Within SOGGA, tetragonal Tl<sub>2</sub>NiNaF<sub>6</sub> (space group I4/mmm) is found to have a V/N of 14.4 A^3/atom.

orthorhombic Ni<sub>4</sub>PtPdB<sub>2</sub> (space group Amm2) (ε<sub>biax</sub> = +1.6% in the (001) plane) was studied in r2SCAN+rVV10, where its V/N equals 10.4 A^3/atom.